| Compound | Case | Method | Remark | Result |
|---|---|---|---|---|
| unsupported 5-cation-layer HfO$_{2}$ (210) slab cleaved from the antipolar Pbca phase | clean slab, indexed to a 10.0 × 5.2 × 5.0 Å bulk cell | r2SCAN+rVV10 | not checked against measurements | cation layer 1–2 spacing (numbering from the higher-E$_{vac}$ side) 1.848 Å; cation layer 2–3 spacing (numbering from the higher-E$_{vac}$ side) 1.600 Å; cation layer 3–4 spacing (numbering from the higher-E$_{vac}$ side) 2.174 Å; cation layer 4–5 spacing (numbering from the higher-E$_{vac}$ side) 1.298 Å |
| free-standing (001) slab of polar orthorhombic (Pca21) ZrO$_{2}$ with 6 cation layers | [001] polar axis, F⁻ ions added on the positive face and oxygen replaced with fluorine on the negative, 2 per face per 27 Å², face polarity from the unrelaxed cut | r2SCAN+rVV10 | not checked against measurements; the film left that phase as it relaxed, and what it became depends on the search | distance between cation planes 1 and 2, counting from the positively polarised side 2.598 Å; distance between cation planes 2 and 3, counting from the positively polarised side 2.616 Å; distance between cation planes 3 and 4, counting from the positively polarised side 2.614 Å; distance between cation planes 4 and 5, counting from the positively polarised side 2.616 Å; distance between cation planes 5 and 6, counting from the positively polarised side 2.598 Å |